Calculated properties

| formula | symmetry | case | theory | remark | magnetic moment [μB/atom] | experimental value |
|---|---|---|---|---|---|---|
| WV3Se8 | Cm | - | HSE06+D3(BJ) | - | 0.25 | - |
| Fe5Ge3 | Im-3m | - | rVV10 | - | 0.50 | Fe5Ge3 (B8_2, P63/mmc): saturation moment per atom = 1 μB (0 K) |
| CoPdNi2 | I-4m2 | (100) surface, 3.6 Å film | PBEsol+SOC | - | 0.94 | - |
| MnVS<sub>4</sub> | P-1 | - | BEEF-vdW | - | 0.66 | - |
| Cu<sub>3</sub>BaO<sub>4</sub> | Cmmm | - | r2SCAN+D4 | - | 0.12 | - |
| NbVO<sub>4</sub> | Cmm2 | (100) surface plane, 9.9 Å slab | DFT (r2SCAN) | doubtful: the cell isn't fully relaxed | 0.33 | - |
| MnCuSrSe<sub>3</sub> | Cmcm | (110) surface plane, 3.7 Å slab | hybrid DFT (HSE06) | - | 0.67 | - |
| CdVI<sub>4</sub> | C2/m | isolated sheet, 2L | HSE12s | - | 0.50 | - |
| L12 FePd3 | Pm-3m | (311) surface, 5.8 Å film | AM05 | - | 1.06 | - |
| NiFe<sub>3</sub> | Immm | (010) surface plane, 9.8 Å slab | DFT (r2SCAN) | - | 2.29 | - |
| ErTiSi | P4/nmm | (100) surface, 4.0 Å film | DFT (r2SCAN) | - | 1.44 | - |
| scheelite-type neodymium orthoarsenate | - | - | N12-SX | - | 0.50 | - |